First-principles data

formula  space group  system  functional  remark  result  experimental value
InAg2Sb  P21/m  -  DFT-r2SCAN  -  density 8.503 g/cm³; mean distance to the nearest neighbour 2.909 Å; lattice constant a 6.236 Å; lattice constant b 3.359 Å; lattice constant c 8.673 Å; β of the conventional cell 103.5 °  -
Zn3HgS3Se  No. 38  -  PET-OMat-S (machine-learned potential)  without LO-TO splitting  highest zone-center phonon 304 cm-1  -
RhAgNiAl5  No. 156  -  WC  -  density of states within about 0.2 eV of the Fermi level 0.245 states/eV per atom  -
HfCo2Al5  No. 139  -  PET-OMat-S (machine-learned potential)  -  lowest optical phonon at the zone centre (negative if imaginary) 130.7 cm⁻¹  -
strontium iron niobate  No. 12  -  AM05+U+SOC  not the ground state  largest spin moment on one atom 4.289 μB; largest orbital moment on one atom, in size 0.016 μB  -
Mo6W5Ru  No. 71  -  DFT (LDA)  -  density of states within about 0.4 eV of the Fermi level 0.787 states/eV per atom  -
ZnAl2SiN4  No. 121  -  optPBE-vdW  -  volume 10.6 Å³/atom  -
anatase (titanium dioxide)  -  -  DFT-r2SCAN  -  density 3.858 g/cm³; mean distance to the nearest neighbour 1.937 Å; lattice constant a 3.786 Å; lattice constant c 9.591 Å; shortest distance from Ti to another atom 1.937 Å  density = 3.89 g/cm³ (anatase), a = 3.784, c = 9.515 Å (anatase)
Pb2Sn2MgS5  R3m  -  DFT-r2SCAN  -  lattice constant a 4.061 Å; lattice constant c 50.48 Å; density 5.779 g/cm³; mean distance to the nearest neighbour 2.848 Å; shortest distance from S to its first shell of neighbours 2.699 Å; longest distance from S to its first shell of neighbours 2.999 Å  -
NiMoF6  No. 148  -  M06-SX  -  calculated band gap 2.90 eV  -
C7H7ClO4  No. 2  +4.5% biaxial strain in the (010) plane, other dimensions held  rVV10  doubtful: the cell isn't fully relaxed  calculated smallest direct gap 2.791 eV  -
Sr6SSe3Te2  C2/m  -  DFT-HSE06  doubtful: two programs disagree under PBEsol  calculated band gap 2.67 eV  -
dicesium uranyl tetrachloride  No. 12  +2.25% biaxial strain in the (001) plane, other dimensions held  DFT-PBEsol  -  static dielectric constant 8.0  -
Na2InFeO4  No. 10  -  DFT-r2SCAN  doubtful  electron effective mass 3.44 m_e  -
Ti3ZrS3Se5  No. 8  at 2 GPa  r2SCAN+D3(BJ)  doubtful: the average over energy may be far from the value at the Fermi level itself, and can even change the other way  density of states within about 0.4 eV of the Fermi level 0.239 states/eV per atom  -
CaZrN2  P4/nmm  -  PET-OMat-S (machine-learned potential)  -  bulk modulus 112 GPa  -
Ga3AlAs3Sb  No. 160  -  DFT-PBEsol  -  formation energy -0.26 eV/atom  -
Ti4TaCrSi4  No. 156  -  DFT-r2SCAN  -  density of states within about 0.2 eV of the Fermi level 0.418 states/eV per atom; spin polarisation near the Fermi level 6.94 %; largest spin moment on one atom 3.149 μB  -
MnSe  P63/mmc  -  revTPSS  -  largest spin moment on one atom 4.074 μB  -
Bi2AlS4Cl  C2/m  -  DFT-r2SCAN  -  electron effective mass 0.43 m_e  -
Zn2WMoN4  No. 187  -  DFT-r2SCAN  -  electron effective mass 0.50 m_e  -
InGa3Al4N8  P3m1  +0.75% uniaxial strain along [0001]  GLLB-SC  -  calculated smallest direct gap 2.519 eV  -
SrBiSeS  No. 160  -  DFT-HSE06  doubtful: it includes the strain energy of another functional's geometry  formation energy -1.02 eV/atom  -
Sc3PtAu2  No. 123  on the lattice of Sc3PtNi2  MACE-MPA-0 (machine-learned potential)  -  shear modulus (Hill average) 51.67 GPa; Young's modulus (Hill average) 144.0 GPa; elastic constant C11 260.4 GPa; elastic constant C12 209.4 GPa; elastic constant C13 207.4 GPa; elastic constant C33 264.4 GPa  -
MgGeF6  P-31c  -  DFT-r2SCAN  doubtful  hole mass (harmonic mean over directions) 7.311 m_e  -
C18H15IF3NO  No. 1  -  r2SCAN+D3(BJ)  doubtful  hole mass (harmonic mean over directions) 3.031 m_e  -
C18H10S2  No. 14  -  vdW-DF3-opt2  -  formation energy 0.02 eV/atom  -
Co4Sn  No. 166  -  DFT-r2SCAN  -  formation energy 0.46 eV/atom  -
SiC2N4  No. 224  +3.6% biaxial strain in the (111) plane  SevenNet-0 (machine-learned potential)  -  energy relative to the unstrained cell -7.538 meV/atom; mean in-plane stress, positive in tension 1.597 GPa  -
Cr3Rh4  No. 139  -  PET-OMat-S (machine-learned potential)  -  formation energy -0.04 eV/atom  -
LaFeSi3  No. 107  -3% uniaxial strain along [110]  MACE-MPA-0 (machine-learned potential)  -  volume 16.8 Å³/atom  -
Ga2Al4Sb3As3  P3m1  -  PET-OMat-S (machine-learned potential)  -  volume 26.7 Å³/atom  -